Formula	Space group	Case	Method	Remark	Result
HfNb2CN2	I4mm	(110) surface, 4.4 Å film	HISS	-	electronic DOS in a window of about ±0.2 eV centered on the Fermi energy 0.294 states/eV per atom
Ga6InSb7	P1	Cd_{Ga} (site 1 of 3), 1 in 12	PBEsol	doubtful	substitution energy 0.50 eV
AtLaS	R-3m	As_{S}, 1 in 8	r2SCAN+D3(BJ)	-	net spin magnetisation per cell 1 μ_B; largest single-site spin moment (m_max) 0.471 μ_B
ordered Rb0.5Na0.5MgBi	P4mm	Be_{Mg}, 1 in 8	PET-OMat-S (machine-learned potential)	-	substitution energy 1.56 eV
MnPd3Ga2	P4/mmm	-	PBEsol	-	electronic DOS in a window of about ±0.2 eV centered on the Fermi energy 0.489 states/eV per atom; spin polarisation near the Fermi level -13.38 %; largest single-site spin moment (m_max) 3.902 μ_B
(100)-oriented BMg2 surface	C2/m	10.8 Å film	HSE06	doubtful: it includes the strain energy of another functional's geometry	surface energy γ 1.13 J m⁻²
(001)-oriented AmI2 surface	P21/c	11.4 Å film	PBEsol+U	-	total magnetic moment per atom 2.33 μB per atom
AgCoCl3	-	neutral Cl vacancy (site 1 of 3) in a sheet, 20-atom cell	r2SCAN+rVV10	not the ground state; doubtful	IP 6.16 eV
AuPd8Sn2	C2/m	-	PBEsol	-	mean atomic volume 15.7 Å^3/atom
La4Pt	I4/m	neutral H interstitial, 25-atom cell, from the pure elements	MACE-MPA-0 (machine-learned potential)	-	E_form -0.88 eV
(110)-oriented Mg2Sr3 surface	P4/mmm	11.8 Å film	HISS	-	calculated electronic band gap 0.00 eV
Cu11Sb3	Pm	neutral Cu_{Sb} (site 1 of 3), 28-atom cell, Cu-rich	r2SCAN-L	doubtful: it includes the strain energy of another functional's geometry	E_form 0.13 eV
Ag3BaSn	I4mm	-	mTASK	-	calculated electronic band gap 0.00 eV
FMoO4Sc	C2/m	neutral F_{i}, 28-atom cell, from the pure elements	r2SCAN	-	E_form -0.10 eV
Hf2Mo3Si4	P21/c	(010) surface, 10.0 Å film	r2SCAN+SOC	-	surface energy γ 2.37 J m⁻²
BeCd3SeTe3	R3m	-	PBEsol	-	electron band mass 0.10 m_0